We ran LC-ωPBE-D3(BJ)/SMD//B3LYP-D4 on HF attack on a Si(OSiH3)F2-OSiH3 cluster representing SiO2 with Si–O bond rupture in aqueous medium (no further explicit waters, etchant at 1 mol/L, associative path) (remark: this method missed its lab check) and found that its Gibbs free energy of the reactant complex relative to the separated reactants at 25 °C is 29.3 kJ/mol, its Gibbs free energy of the first transition state (Si-F bond formation and H transfer) relative to the separated reactants at 25 °C is 109.6 kJ/mol, its Gibbs free energy of the intermediate (adduct) relative to the separated reactants at 25 °C is 28.0 kJ/mol, its Gibbs energy of the Si–O cleavage transition state (TS2) at 25 °C measured from the reactants at infinite separation is 30.6 kJ/mol and its Gibbs energy ΔG of the post-reactive complex relative to the reactants at infinite separation (25 °C) is 16.3 kJ/mol.